DFT results

Within DFT (r2SCAN), the (041) LaNi4Si surface (Cmmm, #65) (non-spin-polarized) is found to have a surface energy of 1.63 J/m².
Within r²SCAN+rVV10, the (100) Ni5S8 surface (F-43m, #216) (non-spin-polarized) is found to have a surface energy of 0.63 J/m².
The (110) surface of Bi2PdO4 (P4/ncc) was studied in DFT (r2SCAN), where its surface energy equals 0.64 J/m².
Within DFT (r2SCAN), a (111)-oriented surface of coesite (SiO2) is found to have a surface energy of 1.94 J/m². When SiO2 (phase not stated) is measured, the mean surface energy is 0.287 J/m².